{"compound": "beta-Ga2O3", "space_group": "C2/m", "system": "Li on Ga's site next to a vacancy of O, charge +1, spin 1/2, on the Ga site with 4 O at a mean 1.84 Å and the O site with 3 Ga at a mean 1.91 Å, about C1 symmetry", "method": "DFT-HSE06", "summed spin population Σρ(Ga) [electrons]": -0.02, "summed spin population Σρ(Li) [electrons]": 0.00, "summed spin population Σρ(O) [electrons]": 1.02}